Within r2SCAN meta-GGA, rhombohedral Cs₂U₃PuO₁₂ in R3̄m is found to have a mean atomic volume of 20 Å^3/atom.